DFT results

tetragonal Hf₅C₂N₃ in I4/mmm, -1.2% [001] uniaxial strain
functional: DFT-PBEsol
density of states within about 0.2 eV of the Fermi level: 0.230 states/eV per atom
energy relative to the unstrained cell: 3.280 meV/atom
uniaxial stress, positive in tension: -7.430 GPa